a free-standing (100) film of 6 cation layers cut from monoclinic (P21/c) HfO2 (with 1 HCl taken up on each face per 27 Å² cell) was studied in HSE06 on r2SCAN+rVV10 geometries (remark: not checked against measurements; sensitive to the arrangement of H; the k-mesh can miss a band edge), where its average bulk-based EA of the two surfaces equals 3.84 eV.
Within one-shot HSE06 on r2SCAN+rVV10 orbitals and geometries, a free-standing (001) film of 5 cation layers cut from brookite (Pbca) TiO2 (indexed on a 9.2 × 5.4 × 5.1 Å cell, bare) (remark: not checked against measurements; one-shot gaps come out too wide in this compound; the k-mesh can miss a band edge) is found to have an average bulk-based EA of the two surfaces of 3.93 eV.
a substrate-free Hf0.5Zr0.5O2 film 8 cation layers thick, cut parallel to the (112) plane of the tetragonal P42/nmc crystal (indices for lattice parameters 3.6, 3.6 and 5.2 Å, cation planes alternately Hf and Zr, 2×1 slab, pristine surfaces) was studied in r2SCAN+rVV10 (remark: not checked against measurements; it may have no barrier to the lower form; only metastable; the k-mesh can miss a band edge), where its average bulk-based EA of the two surfaces equals 2.36 eV.
a cubic MgO (100) slab model (rock salt, Fm-3m, 5 cation layers, no substrate) (without adsorbed species) was studied in HSE06 on r2SCAN+rVV10 geometries (remark: not checked against measurements; the k-mesh can miss a band edge), where its average bulk-based EA of the two surfaces equals -0.57 eV.
Within r2SCAN+rVV10, a free-standing ZrO2 slab (parent phase: monoclinic P21/c, orientation: (010), cation layers: 6) (surface loading of 3 H2O for every 27 Å² of each face) (remark: not checked against measurements; some molecules are loosely bound and turn easily; sensitive to the arrangement of H; the k-mesh can miss a band edge) is found to have an average bulk-based EA of the two surfaces of 1.63 eV.
Within r2SCAN+rVV10, a free-standing (110) film of 7 cation layers cut from zinc blende (F-43m) AlN (indices in the a, b, c = 4.4, 4.4, 4.4 Å setting, adsorbate-free) (remark: not checked against measurements; the k-mesh can miss a band edge) is found to have an average bulk-based EA of the two surfaces of 2.59 eV.
Within one-shot HSE06 on r2SCAN+rVV10 orbitals and geometries, a freestanding (110)-oriented film of SnO2 in the α-PbO2 structure (Pbcn, 6 cation layers thick) (indices in the a, b, c = 4.7, 5.7, 5.2 Å setting, adsorbate-free) (remark: not checked against measurements; a one-shot gap may be too wide; the k-mesh can miss a band edge) is found to have an average bulk-based EA of the two surfaces of 5.59 eV.
a free-standing (110) film of 14 cation layers cut from zinc blende (F-43m) ZnO (indices in the a, b, c = 4.5, 4.5, 4.5 Å setting, adsorbate-free) was studied in one-shot HSE06 on r2SCAN+rVV10 orbitals and geometries (remark: not checked against measurements; the k-mesh can miss a band edge), where its average bulk-based EA of the two surfaces equals 4.78 eV.